Simulation summary

Sr19V12O49 (space group P3, No. 143)
functional: r2SCAN
crystal density: 3.87 g/cc
formation energy ΔE_cp relative to the most competing phases: 44 meV/atom
atomization energy per atom: 5.94 eV atom⁻¹